Calculated properties

At the DFT-PBEsol level, Ba4SrIn6 (P-6m2) shows an electronic density of states near the Fermi level (within about 0.4 eV) of 0.701 states/eV per atom.

According to DFT (r2SCAN), a neutral Nb vacancy (next to 6 Nb, 5 Si and 4 Ti) in Ti5Nb5Si6 (Cm) (48-atom cell, from the pure elements) has a formation energy of 3.15 eV.

At the DFT-PBEsol level, SrPt3Si2 (P63/mmc) shows an electronic density of states near the Fermi level (within about 0.4 eV) of 0.378 states/eV per atom.

According to hybrid DFT (HSE06), Zr4CoGa (P4/mcc) (remark: doubtful: it includes the strain energy of another functional's geometry) has a heat of formation of -0.24 eV atom⁻¹.

According to MS0, phosphorus incorporated on the oxygen sublattice (site 1 of 2) in La3YO6 (R-3) (1 in 24) has a net μ_spin per cell of 1 Bohr magnetons and a maximum atom-resolved spin moment of 0.325 Bohr magnetons.

At the DFT-PBEsol level, NdPtIn (10-10) (P-62m) (6.5 Å film) shows a WF of 2.86 eV.

At the DFT (r2SCAN) level, a neutral Zn vacancy (site 1 of 2) in CdZnS2 (Pmm2) (24-atom cell) (remark: doubtful: the moment doesn't fit the electron count, so bands are partly filled on this k-mesh) shows a calculated max. energy gap near EF of 1.552 eV and a calculated HOMO-LUMO gap of 0.000 eV.

According to hybrid DFT (HSE06), Cs4Mg2SnSi (Amm2) has an isotropic shear modulus μ (Hill approximation) of 5.02 GPa, a polycrystalline Young's modulus (Hill) of 13.15 GPa, an E_mix (ref. Cs2MgSi and Cs2MgSn, both Cmcm) of 0.334 meV atom⁻¹, a ν_VRH of 0.310, a speed of sound (longitudinal, polycrystalline) of 2.343 km/s and a transverse wave speed cT in a polycrystalline solid of 1.230 km/s.

At the HSEsol level, Au2ZnAt4 (101) (I-42m) (5.7 Å film) shows an ionization potential (IP) of 5.81 eV.

According to DD-RSH-CAM, NbSeO5 (P1) has a calculated max. energy gap near EF of 5.514 eV and a calculated HOMO-LUMO gap of 5.514 eV.

At the r²SCAN+SOC level, BaZnAl3 (100) (I-4m2) (6.7 Å film) shows an electronic density of states near the Fermi level (within about 0.2 eV) of 0.621 states/eV per atom.

At the DFT (r2SCAN) level, a neutral Ni vacancy (4-fold site) in SrNi2Sb2 (P4/nmm) (30-atom cell, from the pure elements) shows a formation energy of 0.15 eV.